{"formula": "rutile magnesium fluoride", "sg": "No. 136", "case": "Ru_{i} center", "xc": "DD-RSH-CAM", "remark": "a lower state may be missing; less sure for a partly filled d or f shell; the carriers may be the host's own; a charge may not be stable; the host's gap may be too wide; this method missed its lab check", "transition level above valence band (+4/+3) [eV]": 3.49, "transition level below conduction band (+4/+3) [eV]": 10.72}